First-principles data

4H-SiC [P63mc], Ge on Si's site next to O on C's site, 4H polytype, charge 0, on the Si site with 4 C at 1.89 to 1.90 Å and the C site with 4 Si at 1.89 Å
functional: r²SCAN
remark: such values missed their lab check
initial-state C 1s core-level binding energy shift relative to the pristine crystal for an atom 2.4 Å from the defect center: 0.31 eV
initial-state C 1s core-level shift (CLS) in binding energy vs. pristine bulk, mean over 2 atoms 2.8 Å from the defect centre: -0.07 eV
initial-state ΔE_B(C 1s) w.r.t. perfect crystal (avg. of 2 atoms at r = 3.1 Å from defect center, lower-valued of 2 site types at this r): -0.06 eV
mean C 1s BE shift vs. defect-free bulk in the initial-state approximation (2 atoms 3.1 Å from the defect centre, higher-valued of 2 groups at this distance): 0.36 eV
initial-state C 1s core-level binding energy shift relative to the pristine crystal for an atom 3.6 Å from the defect center: 0.30 eV
initial-state C 1s core-level shift (CLS) in binding energy vs. pristine bulk, mean over 2 atoms 3.7 Å from the defect centre: -0.12 eV